r2SCAN meta-GGA predicts that HfZr2NiAu2Al3 (Amm2) has a Ni–Al nearest-neighbor distance of 2.56 Å, an Au–Al nearest-neighbor distance of 2.62 Å, a Hf–Ni nearest-neighbor distance of 2.66 Å and a Zr–Ni nearest-neighbor distance of 2.70 Å. r2SCAN meta-GGA predicts that rhombohedral GaCo$_8$Fe$_4$Si$_3$ (No. 166) has a Fe–Co nearest-neighbor distance of 2.37 Å, a Co–Si nearest-neighbor distance of 2.38 Å and a Co–Ga nearest-neighbor distance of 2.45 Å.